Q: What does r²SCAN ΔSCF on HSE06 geometries give for an added Sb atom (bonded to 2 Ge at 2.59 to 2.60 Å and 1 Si at 2.63 Å; 0.2 Å into the Si0.75Ge0.25 from the Si0.75Ge0.25/SiO2 interface at the channel's lower face) at a Si dangling bond (backed by two Ge and one Si) with Sb in place of the Si (charge 0; 0.2 Å into the Si0.75Ge0.25 from the Si0.75Ge0.25/SiO2 interface at the channel's lower face) in a stack of HfO2/SiO2 on strained Si0.75Ge0.25(001) with the in-plane lattice constant of Si (remark: atoms' shifts narrowly missed their lab check; one small model of the interface; the alloy is an ordered stand-in)?
A: The solid-minus-gas difference in antimony 3d binding energy, taken from the top of the Si0.75Ge0.25 valence band for the solid and from the vacuum level for SbH3 gas is -7.88 eV.